Formula, Case, Functional, Remark, Result
clean AlAs(110), "reaction Mg (adatom) + Al (top layer) → Mg (top layer) + Al (adatom) (an adatom's exchange into the top layer), 1.36 nm² cell", r2SCAN+rVV10, -, lower limit of the transition-state imaginary frequency 66 cm⁻¹
"Si(100)-(2×1), with one H on each dimer atom", "reaction Si-H* + AlCl3 → Si-Cl* + AlHCl2 (ligand's swap with surface hydrogen), 1.18 nm² cell", r2SCAN+rVV10, so low a frequency is only rough, lower limit of the transition-state imaginary vibrational frequency 129 cm⁻¹
"bare α-quartz SiO2(0001), closed by siloxane bridges", "etch step (*O)2SiF2 + HF(g) + HF(g) → (*O)SiF3 + *OH + HF(g) (HF breaking the Si-O back bond, with a second HF as the proton's relay; once the site has reacted with 2 HF), 1.44 nm² cell", r2SCAN+rVV10, -, lower limit of the transition-state imaginary vibrational frequency 671 cm⁻¹
otherwise H-passivated Si(001)-(2 × 1) surface, "reaction GeCl3* + H* → GeCl2* + HCl(g) (elimination from an adsorbed fragment; the group's Cl leaves with the other site's H) at neighbouring atoms of two dimers in one row (Ge-GeCl3 and Ge-H), in-plane supercell area of 2.36 nm²", r2SCAN+rVV10, so low a frequency is only rough, lower limit of the transition-state imaginary vibrational frequency 126 cm⁻¹